[rev-vdW-DF2] GeAs2S2Te2 (R3m), on the lattice of GeSb2S2Te2: mean distance to the nearest neighbour = 2.753 Å, mean distance from the As site to its first shell of neighbours = 2.791 Å
[GGA-PBEsol] Ag2CuSn (Pmn21), +6.75% shear strain between [001] and [100]: mean distance to the nearest neighbour = 2.758 Å, shortest distance from Sn to its first shell of neighbours = 2.740 Å, longest distance from Sn to its first shell of neighbours = 2.972 Å